DFT results

HSE06 + transition-state theory with a kT/h prefactor predicts that a dangling orbital on nitrogen bridging two Si atoms close to where nitrided SiO$_2$ meets the (110) face of silicon (0.3 Å into the amorphous SiO2 from interface 2, total charge 0, reaction: N-H → bare N + H in a nearby bond) (remark: one path at one site in one model; not checked against measurements) has a decadic logarithm of the forward rate constant in 1/s, corrected for zero-point energy, at 125 °C of -25.2, a decadic logarithm of the forward rate constant in 1/s, corrected for zero-point energy, at 400 °C of -9.4, a log10 of the reverse-reaction rate per second with zero-point vibrational energy correction, 125 °C of 1.0 and a log10 of the reverse-reaction rate per second with zero-point vibrational energy correction, 400 °C of 6.1.